Formula, Space group, Case, Theory, Remark, Result
MoW2, I4/mmm, "(001) surface plane, film thickness 4.7 Å", DFT-PBEsol, -, work function 4.27 eV
CGeSiSn, P63mc, "neutral Si-on-Sn antisite (Si_Sn), 32 atoms per supercell, pure elements as reference", MS2, doubtful: it includes the strain energy of another functional's geometry, defect formation energy 0.11 eV
tungsten monophosphide (WP), -, "slab cut parallel to the (11-20) plane, thickness ≈ 10 Å, C substituted for the outermost P", DFT-PBEsol, -, work function 4.48 eV
KTlCl2, P-3m1, "(10-10) surface, 3.7 Å film", DFT-PBEsol, -, surface energy 0.17 J/m2
MnP-type iridium monosilicide, -, "(001) surface plane, film thickness 9.4 Å", DFT-PBEsol, -, surface energy 2.49 J/m2
TiNbGe2Si2, C2, "W substituting for Nb, 25% W", DFT-PBEsol, -, lattice constant a 4.848 Å; lattice constant b 8.410 Å; lattice constant c 4.961 Å; mean distance from the doped site to its 10 nearest neighbours 2.709 Å; change in volume per atom -0.876 %
COY2, R-3m, "(10-10) surface plane, film thickness 6.0 Å", DFT-r2SCAN, -, density of states within about 0.2 eV of the Fermi level 0.402 states/eV per atom
AsC23Si12Ti12, P3m1, -, DFT-PBE, "doubtful: the moment doesn't fit the electron count, so bands are partly filled on this k-mesh", largest spin moment on one atom 0.134 μB
ordered Sc0.125Ga0.5Al0.375N, Pm, "neutral N-site vacancy (V_N) (site 1 of 8), 32 atoms per supercell, pure elements as reference", DFT-PBEsol, -, defect formation energy 3.12 eV
NiCoS2, P-3m1, "(10-10) surface, 8.7 Å film", DFT-PBEsol, -, mean distance to the nearest neighbour 2.241 Å; distance between the film's outermost nuclei 7.571 Å; shortest distance between two atoms 2.185 Å
ordered SnPtS3.5Se0.5, Cm, -, DFT-PBEsol, doubtful: it includes the strain energy of another functional's geometry, energy of formation -0.41 eV/atom
ordered Hf0.75Zr0.25, P-6m2, "(11-20) surface plane, film thickness 9.6 Å", DFT-PBE, -, surface energy 1.79 J/m2